rev-vdW-DF2 + harmonic transition-state theory gives inward transport of nitrogen atoms at the (100)-oriented molybdenum surface (10.1 nitrogen adatoms per square nanometer (8 per cell), all left on the surface but the most weakly bound, which moves from its best buried site no deeper than 2.15 Å to its best site 2.15 to 4.3 Å deep) (remark: not checked against measurements) a log10 of the rate constant in s⁻¹ (200 °C) of -6.9, a log10 of the rate constant in s⁻¹ (300 °C) of -3.5 and a log10 of the rate constant in s⁻¹ (400 °C) of -1.1.